First-principles data

formula & symmetry & case & experimental value & functional & remark & result \\
\hline
Si2TaTi & P21/m & on the lattice of HfTiSi2 & - & SCAN & - & density of electronic states g(E) within roughly 0.2 eV on either side of the Fermi level 0.546 states/eV per atom \\
K2O4ZnZr & F-43m & at 3 GPa & - & PBE0@PBE & - & theoretical VBM–CBM gap 4.25 eV \\
ordered ZnSe0.25Te0.75 & R3m & -1.5% uniaxial strain along [0001] & - & DFT-PBE & - & volume 27.8 Å³ per atom \\
Bi2Se5Sr2 & P-3m1 & - & - & rev-vdW-DF2 & - & bulk modulus 39 GPa \\
hexagonal lanthanum(III) oxide & P-3m1 & +2% biaxial strain in the (0001) plane & unstrained La2O3 (P-3m1): static permittivity 30 (approximate) & DFT-PBE & doubtful: the differences between the cells may be largely numerical noise or rounding & ε(0) 36.8 \\
ordered SnSSe0.5Te0.5 & P3m1 & P3m1 order with 20% unlike pairs & - & PBEsol+D3 & doubtful: it includes the strain energy of another functional's geometry & E_rel (reference: P3m1 ordering, 40% unlike pairs) 1.335 meV per atom \\
elemental rubidium & Fm-3m & - & Rb (cubic, Im-3m): density 1.53 g/cm³ & DFT-PBEsol & - & ρ_calc 1.638 g cm⁻³; average nearest-neighbour interatomic distance 4.967 Å; length of lattice vector a 7.025 Å; average distance from the Rb site to its 12 nearest neighbors 4.967 Å \\
hexagonal tripotassium antimonide & - & - & - & DFT-PBE & - & conduction-band effective mass 0.11 m0 \\